{"formula": "SiHCl3 on the Si-terminated C49-TiSi2(021) surface (a < c < b)", "xc": "r2SCAN+rVV10//rev-vdW-DF2", "remark": "the same calculation in rev-vdW-DF2 missed its lab check", "chemisorption or physisorption energy (negative if bound) [eV]": -0.35, "reaction energy to form it from the gases HCl, SiH4 and H2 [eV]": -2.88}
{"formula": "Si(100)-(2×1) with one Cl on each dimer atom and adsorbed SO2", "case": "adsorbed as the whole molecule, 0.85 per square nanometre", "xc": "ωB97M-V//r2SCAN+rVV10", "remark": "not checked against measurements; at best metastable, as a reacted form is lower in r2SCAN+rVV10", "E_slab+ads − E_slab − E_ads,free [eV]": -0.19}
{"formula": "MoOF3 on Mo(110)", "xc": "optB88-vdW//rev-vdW-DF2", "remark": "the same calculation in rev-vdW-DF2 missed its lab check", "chemisorption or physisorption energy (negative if bound) [eV]": -4.27, "formation energy w.r.t. Mo(s) + HF(g) + H2O(g) + H2(g) [eV]": -4.57}
{"formula": "EtSH adsorbed on amorphous HfO2 with 6.7 F per nm²", "case": "adsorbed as the whole molecule, 0.84 per square nanometre", "xc": "RPA@PBEsol//r2SCAN+rVV10", "remark": "not checked against measurements; one small patch, and a learned potential made the glass; the surface is metastable, as it has a lower form", "E_slab+ads − E_slab − E_ads,free [eV]": -1.04}
{"formula": "SF4 adsorbed on hydroxylated α-Al2O3(0001), with 15.3 bridging OH per nm²", "case": "coverage 0.73 per nm², intact", "xc": "r2SCAN+rVV10", "remark": "not checked against measurements", "E_slab+ads − E_slab − E_ads,free [eV]": -0.80}
{"formula": "MoCl5 on dimer-reconstructed diamond(100) (2×1) with a single H on each dimer atom", "case": "adsorbed as the whole molecule, 0.99 per square nanometre", "xc": "r2SCAN+rVV10", "remark": "not checked against measurements; the gap nearly closes, so it's sensitive to the cell and method", "E_slab+ads − E_slab − E_ads,free [eV]": -0.75}
{"formula": "atomic Cl adsorbed on fluorinated β-Ga2O3(010), with 2.9 terminal F and 8.7 bridging F per nm²", "case": "areal density of adsorbates: 0.73 nm⁻²", "xc": "rev-vdW-DF2//r2SCAN+rVV10", "remark": "not checked against measurements; the surface is metastable, as it has a lower form", "E_slab+ads − E_slab − E_ads,free [eV]": -0.93, "adsorption energy referenced to half a gas-phase Cl2 molecule [eV]": 0.49}
{"formula": "Ru(CH2CHCHCH2)(PhEt) adsorbed on Ru(0001) precovered with 10.1 H per nm²", "case": "1.59 nm² cell, PhEt: ethylbenzene", "xc": "optB88-vdW//rev-vdW-DF2", "remark": "the same calculation in rev-vdW-DF2 missed its lab check on clean surfaces; the search may have missed a lower arrangement of the layer", "chemisorption or physisorption energy (negative if bound) [eV]": -2.75, "E_ads − E_ads(clean surface), positive if weaker [eV]": 0.50}
{"formula": "EtOH adsorbed on α-quartz SiO2(0001) with 9.7 geminal silanols per nm²", "case": "adsorbed as the whole molecule, 0.70 per square nanometre", "xc": "rev-vdW-DF2//r2SCAN+rVV10", "remark": "the same calculation in r2SCAN+rVV10 missed its lab check", "E_slab+ads − E_slab − E_ads,free [eV]": -0.66}
{"formula": "HN(CH3)2_ad on N-term. ε-TaN(10-11)", "xc": "r2SCAN+rVV10//rev-vdW-DF2", "remark": "the same calculation in rev-vdW-DF2 missed its lab check", "chemisorption or physisorption energy (negative if bound) [eV]": -2.09, "reaction energy to form it from the gases CH4, NH3 and H2 [eV]": 0.02}
{"formula": "SiH2Cl2/TiN(100), clean surface", "case": "adsorbed as the whole molecule, 0.86 per square nanometre", "xc": "vdW-DF2", "remark": "the same calculation in r2SCAN+rVV10 missed its lab check; at best metastable, as a reacted form is lower in r2SCAN+rVV10", "E_slab+ads − E_slab − E_ads,free [eV]": -1.18}
{"formula": "EtOH adsorbed on bare β-Si3N4(0001)", "case": "adsorbed as the whole molecule, 0.67 per square nanometre", "xc": "RPA@PBEsol//r2SCAN+rVV10", "remark": "not checked against measurements; the surface is metastable, as it has a lower form; at best metastable, as a reacted form is lower in r2SCAN+rVV10", "E_slab+ads − E_slab − E_ads,free [eV]": -0.28}
{"formula": "CO2 adspecies on the Al termination of CuAl2(001) (theta phase)", "xc": "RPBE//rev-vdW-DF2", "remark": "the same calculation in rev-vdW-DF2 missed its lab check", "chemisorption or physisorption energy (negative if bound) [eV]": -0.69, "reaction energy to form it from the gases H2O, CH4 and H2 [eV]": 1.33}
{"formula": "AlMe3 adsorbed on bare α-MoO3(010)", "case": "adsorbed as the whole molecule, 0.77 per square nanometre", "xc": "r2SCAN+rVV10", "remark": "not checked against measurements; the gap nearly closes, so it's sensitive to the cell and method; counts from the monomer, though the vapour can be largely dimers; at best metastable, as a reacted form is lower in r2SCAN+rVV10", "E_slab+ads − E_slab − E_ads,free [eV]": -0.86}
{"formula": "IrF6 adsorbed on Si-terminated IrSi(011) (axes b < a < c)", "xc": "rev-vdW-DF2", "remark": "this method missed its lab check", "chemisorption or physisorption energy (negative if bound) [eV]": -4.36, "formation energy E_f with respect to solid iridium and gaseous HF and H2 [eV]": 1.63}
{"formula": "tricarbonyl(2,3-dimethylbutadiene)ruthenium adsorbed on 4H-SiC(0001), with one OH on each top Si atom", "case": "adsorbed as the whole molecule, 1.02 per square nanometre", "xc": "RPBE-D3//r2SCAN+rVV10", "remark": "not checked against measurements; an idealized termination", "E_slab+ads − E_slab − E_ads,free [eV]": -0.56}